Calculated properties

| Formula | Space group | Functional | Result |
|---|---|---|---|
| monoclinic Sr₂Pb₃SnSe₆ | C2/m | r2SCAN+rVV10 | field gradient Vzz (Sr) 0.36 ×10²¹ V/m²; field gradient's asymmetry (Sr) 0.60; quadrupole coupling size (Sr) 2.63 MHz; highest NQR line (Sr) 0.425 MHz; field gradient Vzz (Sn) -0.80 ×10²¹ V/m²; field gradient's asymmetry (Sn) 0.62 |
| rhombohedral Ca₃Pt₇Ga₂ | R3̄m | r2SCAN meta-GGA | field gradient Vzz (Ga) -8.72 ×10²¹ V/m²; field gradient's asymmetry (Ga) 0.00; quadrupole coupling size (Ga) 36.0 MHz; highest NQR line (Ga) 18.0 MHz |